transition state of the gas-phase oxidative addition WCp2 + Cl2 → WCp2Cl2, on the singlet potential energy surface | ωB97X-D3(BJ) (remark: spin-contaminated) | breaking Cl–Cl bond length 1.98 angstrom | Mayer bond order for the chlorine–chlorine bond being cleaved 1.09 | W-Cl distance of the shorter forming bond 3.92 angstrom | shorter forming W-Cl bond, Mayer bond order 0.02 | interatomic distance of the longer forming W-Cl bond 5.00 angstrom | Mayer bond order of the longer nascent W–Cl bond 0.00
the gas-phase oxidative addition RhCl(CO)2 + Cl2 → RhCl3(CO)2 | ωB97X-D3(BJ) | r(Cl···Cl) in the product, broken bond 3.27 angstrom | Mayer bond order of the broken Cl–Cl bond in the product 0.00 | r(Rh–Cl) of the shorter newly formed bond in the product 2.26 angstrom | product-state Mayer bond order of the shorter Rh-Cl bond formed 0.95 | d(Rh-Cl), longer new bond, product 2.29 angstrom | rhodium–chlorine Mayer bond order, longer new bond in the product 1.03